Calculated properties

Compound	System	Theory	Remark	Result
oxygen atom at a regular site near the amorphous HfO₂/amorphous InGaZnO₄ interface	5.6 Å into the amorphous HfO2 from interface 2, total charge +1, reaction: among the atoms of O-H, a step that breaks O-H and forms Zn-O, Hf-O, Hf-H and O-H	r2SCAN	one path at one site in one model; not checked against measurements	reaction energy ΔEr (EFS − EIS) -0.43 eV
an O vacancy in a stack of monoclinic HfO2(010) between TiN(001) electrodes with 7.5 more O per nm²	10.0 Å from the electrode's outer plane at interface 1, in the monoclinic HfO2, at a site bonded to 3 Hf, 9.4×10¹³ per cm²	r2SCAN	one site in one model; another charge is nearly as low	formal charge state of the defect at the electrode's EF 1 e; Bader electrons gained by the electrode from the defect 0.34; shortest Hf-Hf distance across the vacancy 3.46 Å
self-trapped holes (a peroxide at charge +2) in amorphous Ga-Zn oxide (Ga:Zn = 2:1)	on atoms within a few Å of an O site at the top of the valence band, originally bonded to Ga at 1.82 Å, Zn at 1.90 Å, Zn at 1.94 Å, Fermi level at the conduction band minimum, against the perfect film	HSE06 (relaxed in HSE06)	a learned potential made the glass; not checked against measurements, and a related check on crystals missed; one site in one model; a lower form of another sort isn't counted	charged-state formation energy (q = +1) 2.89 eV
clean (111) facet of Cu	reaction [C6H8]H* + RuO4 → [C6H8]ORuO2(OH)* at a full inhibitor layer of 1-hexyne (bound by BuCCH → C6H9* + ½ H2; 6.1 per nm²), 1.48 nm² cell	r²SCAN+rVV10	an unconfirmed saddle	Bader charge of the reacting C atom at the transition state -0.08 e; Bader charge of the reacting H atom at the transition state 0.46 e
gaseous GeMe3(NH2)	name: aminotrimethylgermane	ωB97M-V//ωB97X-D3(BJ)	-	E(cation//cation) − E(cation//neutral) -0.64 eV
PF₃ adlayer/β-Mo₂N(001) (Mo/N-terminated)	1.08 nm² cell	rev-vdW-DF2	a forced packing, past saturation	Φ(θ = 6.5 nm⁻²) 4.91 eV; average net Bader charge on each adsorbate at 6.5 nm^-2 -0.19 e
unsupported (001) nanosheet comprising 5 cationic layers of m-Hf₀.₅Zr₀.₅O₂ (P21/c)	Hf and Zr in alternate planes, bare	r²SCAN+rVV10	not checked against measurements	cation Bader charge averaged over cation layer 1 (layer 1 at the face with the higher vacuum level) 2.60 e; cation Bader charge averaged over cation layer 2 (layer 1 at the face with the higher vacuum level) 2.66 e; cation Bader charge averaged over cation layer 3 (layer 1 at the face with the higher vacuum level) 2.66 e; cation Bader charge averaged over cation layer 4 (layer 1 at the face with the higher vacuum level) 2.66 e; cation Bader charge averaged over cation layer 5 (layer 1 at the face with the higher vacuum level) 2.59 e
In- and Ta-codoped o-HfO₂ (Pca2₁), In at 6.25% and Ta at 6.25% of the cation sublattice	stress-free, one quasi-random Hf28In2Ta2O64 cell, uniform polarization reversal through the tetragonal structure	r²SCAN+rVV10	-	transition-state volume per cation 33.20 Å³; theoretical E_gap (at the transition state) 4.31 eV